| compound | symmetry | system | functional | result |
|---|---|---|---|---|
| NiV11O18 | P1 | - | DFT-r2SCAN | shear modulus G 74 GPa; elastic modulus 199 GPa |
| Zr10Al6O | P-31m | - | DFT-r2SCAN | bulk modulus B 107 GPa |
| BaCu2SnSe4 (BCTSe) | Ama2 | face: (0 1 0), atoms: as cut | a search for surface states (r²SCAN) | calculated part of the energy gap E_g taken up by surface states 0.76 eV |
| LiBa2In3 | Cm | - | r²SCAN+rVV10 | heat of formation -0.5 eV/atom |